Calculated properties

rhombohedral ordered Ba0.5Sr0.5TiO3 (space group No. 160) by PET-OMat-S (machine-learned potential) -> volume 13.0 Å^3/atom
orthorhombic ordered Si0.5Ge0.5O2 (space group No. 65) by rigid-ion Morse (force field) -> volume 8.9 Å^3/atom
rhombohedral ordered Mg0.4Zn0.6Te (space group No. 160), (010) surface plane, 4.4 Å film by GGA-PBEsol -> calculated bandgap 2.64 eV
tetragonal Ga2Zr3 (space group No. 127), (100) surface plane, 7.4 Å film by GGA-PBE -> work function Φ 3.72 eV